First-principles data

formula & system & theory & remark & Fermi contact coupling A$_{iso}$ of ¹⁷O [MHz] & smallest-magnitude ¹⁷O A-tensor principal component [MHz] & principal value of A(¹⁷O) with the second-largest magnitude [MHz] & ¹⁷O hyperfine principal value (largest in magnitude) [MHz] \\
\hline
a-InGaZnO$_4$ at a low density of 5.53 g/cm³ & O atom (neighbours In at 2.15 Å (which has 4 O), In at 2.16 Å (6 O), Zn at 2.27 Å (5 O), In at 2.29 Å (5 O); 3.55 Å from the defect) at an O vacancy holding one H (charge 0; as H on metal; the missing O was bonded to 2 In and 1 Ga; nearest metals Ga at 1.7 Å, In at 2.6 Å, Ga at 2.9 Å, Zn at 3.2 Å and Ga at 3.5 Å) & DFT (r2SCAN) & not checked against measurements; a learned potential made the glass; it may ionize in a larger cell; this form is never the stable one in HSE06 & -77.0 & -68.0 & -69.0 & -93.0 \\